Simulation summary

When tetragonal bismuth oxytelluride in #139 (+3% uniaxial deformation along [001]) is calculated with AM05+SOC, the DOS within ~0.2 eV of EF is 0.110 states/eV per atom.